Computed values

[RPBE] coherent epitaxial Al film on Au(110) (remark: the same calculation in r2SCAN+rVV10 missed its lab check on wetting): ΔEf (ML 3) per atom vs. unstrained bulk metal = -0.18 eV, energy to add 2 monolayers together from the unstrained bulk metal, per cell with one atom in each = -0.36 eV
[PBEsol] coherent epitaxial Co film on Al(100) (remark: the same calculation in r2SCAN+rVV10 missed its lab check on wetting): ΔEf (ML 3) per atom vs. unstrained bulk metal = 0.07 eV
[PBEsol] coherent epitaxial Zn film on Au(110) (remark: the same calculation in r2SCAN+rVV10 missed its lab check on wetting; two layers have merged into one denser, buckled layer): ΔEf (ML 3) per atom vs. unstrained bulk metal = -0.22 eV, energy to add 2 monolayers together from the unstrained bulk metal, per cell with one atom in each = -0.35 eV
[r2SCAN+rVV10] pseudomorphic Al on bare c-TaN(100) (remark: this method missed its lab check on wetting; includes a change of the substrate itself; a form with a torn or sheared substrate is lower; a soft, vacancy-free slab, unlike the real crystal; the slab's layers can slide, which moves energies by 0.2 eV): ΔEf (ML 3) per atom vs. unstrained bulk metal = 0.04 eV
[RPBE] coherent epitaxial V film on Au(110) (remark: the same calculation in r2SCAN+rVV10 missed its lab check on wetting): ΔEf (ML 3) per atom vs. unstrained bulk metal = -0.39 eV
[r2SCAN+rVV10] rhenium film strained to the in-plane lattice constant of monolayer WSe2 (remark: this method missed its lab check on wetting): ΔEf (ML 3) per atom vs. unstrained bulk metal = 1.69 eV
[PBEsol] pseudomorphic W on monolayer WSe2 (remark: the same calculation in r2SCAN+rVV10 missed its lab check on wetting): ΔEf (ML 3) per atom vs. unstrained bulk metal = 1.53 eV
[rev-vdW-DF2] pseudomorphic Pb on W(100) (remark: the same calculation in r2SCAN+rVV10 missed its lab check on wetting; a layer relaxed to another structure in this method): ΔEf (ML 3) per atom vs. unstrained bulk metal = 0.16 eV, E_buried − E_overlayer per film atom, for the first monolayer under the top substrate layer = 4.38 eV
[RPBE] coherent epitaxial Pt film on Al(110) (remark: the same calculation in r2SCAN+rVV10 missed its lab check on wetting; the first layer mixes with or tears the substrate; a form with a torn or sheared substrate is lower): ΔEf (ML 3) per atom vs. unstrained bulk metal = 0.00 eV, energy to add 2 monolayers together from the unstrained bulk metal, per cell with one atom in each = -1.39 eV
[r2SCAN+rVV10] coherent epitaxial Ir film on Ag(110) (remark: this method missed its lab check on wetting; two layers have merged into one denser, buckled layer): ΔEf (ML 3) per atom vs. unstrained bulk metal = 0.74 eV
[RPBE] coherent epitaxial Os film on Ni(110) (remark: the same calculation in r2SCAN+rVV10 missed its lab check on wetting; the program warned about an electronic state): ΔEf (ML 3) per atom vs. unstrained bulk metal = 0.87 eV, E_buried − E_overlayer per film atom, for the first monolayer under the top substrate layer = -0.69 eV
[PBEsol] pseudomorphic Ti on bare cubic TaN(100) (remark: the same calculation in r2SCAN+rVV10 missed its lab check on wetting; a layer relaxed to another structure in this method; a soft, vacancy-free slab, unlike the real crystal; the slab's layers can slide, which moves energies by 0.2 eV): ΔEf (ML 3) per atom vs. unstrained bulk metal = 0.14 eV
[RPBE] pseudomorphic Rh on Cu(100) (remark: the same calculation in r2SCAN+rVV10 missed its lab check on wetting): ΔEf (ML 3) per atom vs. unstrained bulk metal = 0.04 eV
[RPBE] coherent epitaxial Mo film on Fe(100) (remark: the same calculation in r2SCAN+rVV10 missed its lab check on wetting; a layer relaxed to another structure in this method): ΔEf (ML 3) per atom vs. unstrained bulk metal = 0.39 eV